{"formula": "defect stannite HgIn2Te4", "lab value": "a = 6.186, c = 12.37 Å (defect stannite); HgIn2Te4 (defect chalcopyrite (uncertain), I-4): density = 6.3 g/cm³", "xc": "r2SCAN meta-GGA", "a [Å]": 6.269, "cell parameter along the c axis [Å]": 12.83, "ρ [g/cc]": 6.195, "⟨d_NN⟩ [Å]": 2.828, "mean In–neighbor distance (4 nearest neighbors) [Å]": 2.823}
{"formula": "ordered In0.5Ga0.5P", "sg": "Cm", "xc": "GGA-PBEsol", "a [Å]": 6.915, "lattice constant b [Å]": 12.02, "cell parameter along the c axis [Å]": 6.902, "cell angle beta (conventional cell) [degrees]": 109.1}
{"formula": "gamma-Ge3N4", "sg": "Fd-3m", "lab value": "a = 8.213 Å (γ, spinel), density = 6.57 g/cm³ (γ, spinel)", "xc": "r2SCAN meta-GGA", "a [Å]": 8.224, "ρ [g/cc]": 6.542, "⟨d_NN⟩ [Å]": 1.923, "mean Ge–neighbor distance (4 nearest neighbors) [Å]": 1.960}
{"formula": "MoOS", "sg": "P4/nmm", "xc": "PBE+D3(BJ)", "a [Å]": 3.220, "cell parameter along the c axis [Å]": 7.792, "ρ [g/cc]": 5.921, "⟨d_NN⟩ [Å]": 2.249, "average layer-to-layer distance [Å]": 7.792}